DFT results

CuLiS2 [Pnnm], -1.5% biaxial strain in the (010) plane | vdW-DF2 | cell volume per atom: 18 Å³ per atom
Mn2CoPd [P4/mmm] | SevenNet-l3i5 (machine-learned potential) | formation energy per atom: -0.2 eV/atom